Calculated properties

## a-InGaZnO4 at a low density of 5.24 g/cm³, O atom (bonded to 1 In, 1 Ga and 2 Zn; 2.69 Å from the defect) at an O vacancy with one H 3.9 Å away (charge -1; as H on metal; the missing O was bonded to 2 In and 1 Ga; the metals nearest to the vacant site are In at 1.6 Å, In at 2.0 Å, In at 2.9 Å, In at 3.5 Å and Ga at 3.5 Å)
r2SCAN meta-GGA results
remark: such values missed their lab check; a learned potential made the glass; metals trap two of the electrons, and in HSE06 such forms are almost never as stable as charge +1
¹⁷O quadrupolar coupling constant C_Q: -1.49 MHz
quadrupolar asymmetry: 0.28

## the reaction Mo(CH2CHCH2)Cp(CO)2* + H* → Mo(CH2CHCH2)(CO)2* + CpH* on Mo(321)
harmonic transition-state theory on r2SCAN+rVV10//rev-vdW-DF2 results
remark: the same calculation in rev-vdW-DF2 missed its lab check on barriers; an adsorbate's ring lies on the surface, and has nearly left its metal; the barrier may be far too high, as the path may not begin at the reactant's lowest pose; only an estimate, as no saddle converged
lg(kf/s⁻¹) at 200 °C, site-normalised, unit coverages: -1.0
lg(kf/s⁻¹) at 300 °C, site-normalised, unit coverages: 1.5
lg(kf/s⁻¹) at 400 °C, site-normalised, unit coverages: 3.3